First-principles data

Calculations on Na$_{4}$BiIn$_{3}$S$_{8}$ in R$\bar{3}$m with hybrid DFT (HSE06) yield a computed bandgap energy of 2.0 eV.
With r²SCAN+rVV10, we obtain for PbIn$_{2}$Cl$_{4}$ in Pbam an average Bader volume of Pb of 24.1 Å^3, an average Bader volume of In of 31.9 Å^3 and an average Bader volume of Cl of 31.4 Å^3.
With r²SCAN + spin-orbit coupling, we obtain for Fr$_{5}$H$_{3}$Br$_{2}$ in C2/m a spin splitting ΔE$_{VB}$ of 0.00 meV, an α (VB spin splitting) of 0.00 eV Å, a conduction-band spin splitting of 0.00 meV and a coefficient α of the linear-in-k spin splitting in the conduction band of 0.00 eV Å.
Calculations on TlNi$_{2}$S$_{3}$ in R$\bar{3}$m with DFT (r2SCAN) yield an electron band mass of 0.49 m₀.
Calculations on Ba3LaInO6 in R-3c with DFT (r2SCAN) yield an average Bader volume of Ba of 24.1 Å^3, an average Bader volume of La of 19.4 Å^3, an average Bader volume of In of 11.6 Å^3 and an average Bader volume of O of 15.4 Å^3.
Calculations on CeAuGe in P6$_{3}$/mmc with DFT (r2SCAN) yield a product of resistivity and electron mean free path along the least favourable axis of 143 ×10⁻¹⁶ Ω m² and a spin polarization P of the electric current of -34 %.
With DFT (r2SCAN), we obtain for HfTiRuRh in P4mm an electronic density of states N(E$_{F}$) with SO coupling of 0.67 per eV per atom and a binding energy per atom relative to free atoms (SOC included) of 6.33 eV/atom.
With DFT (r2SCAN), we obtain for RuSi (ruthenium monosilicide) in Immm an average Bader volume of Ru of 15.9 Å^3 and an average Bader volume of Si of 10.7 Å^3.
With DFT (r2SCAN), we obtain for Y6ZnSn2 in P-62m an average Bader volume of Y of 21.1 Å^3, an average Bader volume of Zn of 38.3 Å^3 and an average Bader volume of Sn of 45.2 Å^3.
With DFT (r2SCAN), we obtain for WCrB in Pnma an imaginary part of the dielectric constant due to interband transitions at 0.5 eV of 129, an imaginary part of the dielectric constant due to interband transitions at 0.75 eV of 66, an imaginary part of the dielectric constant due to interband transitions at 1 eV of 42, an imaginary part of the dielectric constant due to interband transitions at 1.25 eV of 32, an imaginary part of the dielectric constant due to interband transitions at 1.5 eV of 25 and an imaginary part of the dielectric constant due to interband transitions at 2 eV of 21.
Calculations on K3AgMo2O8 in P-3m1 with r²SCAN shifted to the HSE06 gap yield a static index of refraction (electronic only) of 1.85, an electronic contribution to the dielectric constant of 3.43, a 589 nm refractive index of 1.89, a double refraction at long wavelengths of 0.026, a refractive-index anisotropy at 589 nm of 0.024 and an Abbe number V$_{d}$ of 30.
With DFT (r2SCAN), we obtain for TaMoIr$_{6}$ in P4/mmm a tantalum electric field gradient (V$_{zz}$) of -0.69 ×10²¹ V/m², an asymmetry parameter η of the Ta EFG tensor of 0.00, a magnitude of the Ta quadrupole coupling constant of 52.9 MHz, a highest-frequency Ta NQR line of 11.3 MHz, a molybdenum electric field gradient (V$_{zz}$) of 0.28 ×10²¹ V/m² and an asymmetry parameter η of the Mo EFG tensor of 0.00.
Calculations on Cs$_{2}$Rb$_{3}$PuO$_{6}$ in C2/m with r²SCAN shifted to the HSE06 gap yield a static index of refraction (electronic only) of 1.87, an electronic contribution to the dielectric constant of 3.52, a 589 nm refractive index of 1.94, a double refraction at long wavelengths of 0.010, a refractive-index anisotropy at 589 nm of 0.014 and an Abbe number V$_{d}$ of 15.
With DFT (r2SCAN), we obtain for BaLa$_{2}$Mg$_{2}$In$_{2}$ in R$\bar{3}$m an unscreened Drude ħω_p of 1.13 eV, a lowest principal unscreened plasma frequency of 0.71 eV, a lowest bulk plasmon energy of 10.28 eV, a localized surface plasmon resonance quality factor −ε$_{1}$/ε$_{2}$ at 633 nm of 0.13, a solar absorptance α$_{s}$ (opaque) of 43 % and a T$_{lum}$ (film thickness 10 nm) of 23 %.
Calculations on La2ScIr4Si3 in P-4m2 with DFT (r2SCAN) yield a lanthanum electric field gradient (V$_{zz}$) of 8.08 ×10²¹ V/m², an asymmetry parameter η of the La EFG tensor of 0.93, a magnitude of the La quadrupole coupling constant of 40.2 MHz, a highest-frequency La NQR line of 7.82 MHz, a scandium electric field gradient (V$_{zz}$) of 2.34 ×10²¹ V/m² and an asymmetry parameter η of the Sc EFG tensor of 0.00.
With DFT (r2SCAN), we obtain for VWCr3 in Cmcm a V-3d N(E$_{F}$) per eV per V atom of 0.45, a W-5d N(E$_{F}$) per eV per W atom of 0.29 and a Cr-3d N(E$_{F}$) per eV per Cr atom of 0.26.
Calculations on NbV$_{8}$Mo$_{3}$ in P3m1 with DFT (r2SCAN) yield an imaginary part of the dielectric constant due to interband transitions at 0.5 eV of 66, an imaginary part of the dielectric constant due to interband transitions at 0.75 eV of 50, an imaginary part of the dielectric constant due to interband transitions at 1 eV of 50, an imaginary part of the dielectric constant due to interband transitions at 1.25 eV of 47, an imaginary part of the dielectric constant due to interband transitions at 1.5 eV of 44 and an imaginary part of the dielectric constant due to interband transitions at 2 eV of 37.
Calculations on C$_{4}$H$_{14}$Cl$_{4}$N$_{2}$Sn in P2$_{1}$/c with r²SCAN + spin-orbit coupling yield a spin splitting ΔE$_{VB}$ of 0.00 meV, an α (VB spin splitting) of 0.00 eV Å, a conduction-band spin splitting of 0.00 meV and a coefficient α of the linear-in-k spin splitting in the conduction band of 0.00 eV Å.
With DFT (r2SCAN), we obtain for Fr$_{2}$TlPdF$_{6}$ in Fm$\bar{3}$m a Pd-projected spin moment magnitude from a calculation with spin-orbit coupling of 0.61 μB.
With r²SCAN+rVV10, we obtain for C$_{9}$H$_{8}$N$_{3}$O$_{5}$SV in P2$_{1}$/m an electron occupation of the 3d subshell per vanadium atom of 3.0, a DOS-weighted average of E − E$_{VBM}$ over occupied V 3d states of -3.91 eV, an electron occupation of the 2p subshell per carbon atom of 2.6, a DOS-weighted average of E − E$_{VBM}$ over occupied C 2p states of -5.49 eV, an electron occupation of the 2p subshell per oxygen atom of 4.7 and a DOS-weighted average of E − E$_{VBM}$ over occupied O 2p states of -3.99 eV.
With DFT (r2SCAN), we obtain for Rb$_{2}$U$_{3}$NpO$_{12}$ in R$\bar{3}$m a U-projected spin moment magnitude from a calculation with spin-orbit coupling of 0.52 μB, a Np-projected spin moment magnitude from a calculation with spin-orbit coupling of 0.96 μB and a total spin mag. moment incl. SO coupling of 0.82 μB per formula unit.
With DFT (r2SCAN), we obtain for Ba$_{2}$IrF$_{8}$ in C2/m a formation enthalpy of -3.1 eV/atom.
With r²SCAN shifted to the HSE06 gap, we obtain for monoclinic samarium molybdate (remark: 4f levels left out) a direct optical absorption onset E$_{onset}$ at 1 μm⁻¹ of 4.90 eV, a computed E$_{onset}$ − E$_{g}$ of 0.12 eV, a direct optical absorption onset E$_{onset}$ at 10 μm⁻¹ of 5.04 eV, a direct absorption coefficient at 589 nm of 0.00 per μm and a photovoltaic efficiency limit of a 0.5 μm film from direct optical transitions of 0.0 %.
Calculations on LaMn$_{5}$Ge$_{3}$ in Cmcm with DFT (r2SCAN) yield a total magnetic moment per atom of 0.0 μ_B/atom.